At the WC level, indium metal (Im-3m) shows a near-Fermi-level density of states (DOS, window half-width ≈ 0.2 eV) of 0.469 states/eV per atom, a Fermi velocity averaged over the Fermi surface of 14.89 10⁵ m/s, a C11 of 41.88 GPa, a C12 of 43.46 GPa and a C44 of 9.38 GPa.